Simulation summary

DFT (PBEsol) gives Cs4As3Cl3 (space group Cm, monoclinic) an average volume per atom of 40.3 Å³ per atom.
SevenNet-0 (machine-learned potential) gives ErAgSn (space group F-43m) a Voigt–Reuss–Hill shear modulus of 18.31 GPa, a Young's modulus E in the Hill approximation of 50.69 GPa, a single-crystal elastic constant C11 of 92.91 GPa, a single-crystal elastic constant C12 of 62.62 GPa, a single-crystal elastic constant C44 of 20.79 GPa and a Poisson's ratio ν_H in the Hill approximation of 0.384.